DFT results

[r2SCAN] Ni at the (21-31) twin interface of hcp Ru, Ru substitutional site, 1.7 Å off the boundary plane, 1 solute/0.93 nm² (remark: this method missed its lab check): segregation energy from a substitutional site in bulk Ru (negative if bound) = -0.42 eV